Calculations on Al substituting for Ti at the (011) twin boundary in C54 TiSi2 (0.88 solute atoms per nm², with a the shortest axis and c the longest) with RPBE (remark: not checked against measurements) yield a ΔE_seg, most stable site, referenced to the like site in bulk TiSi2 (negative for binding) of -0.49 eV.